- gamma2-Mn5Al8 (space group R3m), Ir substituting for Al (next to 9 Al and 3 Mn), 1 in 16: DFT-r2SCAN (remark: doubtful: the cells may be in different spin or electronic states, so their differences needn't come from the stated change) density of electronic states g(E) within roughly 0.4 eV on either side of the Fermi level 0.421 states/eV per atom, spin polarization near EF -11.17 %, net spin magnetic moment per cell 14 Bohr magnetons, maximum local spin moment 3.531 Bohr magnetons
- Ta4MoS3Se7 (space group Cm), N_{S} (site 1 of 3), 1-in-9 replacement: vdW-DF-cx (remark: doubtful: it includes the strain energy of another functional's geometry) substitution energy E_sub 1.4 eV
- Nb2Co7 (space group C2/m), (001) face, 17.5 Å slab: PBEsol+DMFT largest local d moment surviving at long times in the paramagnet 0.746 Bohr magnetons, largest instantaneous d-shell magnetic moment 1.776 Bohr magnetons, QP mass enhancement 1.746
- MgNi2O4 (space group Cmcm), Ge substituting for Ni, 1 in 12: r2SCAN+rVV10 (remark: doubtful: it includes the strain energy of another functional's geometry) substitution energy E_sub -2.6 eV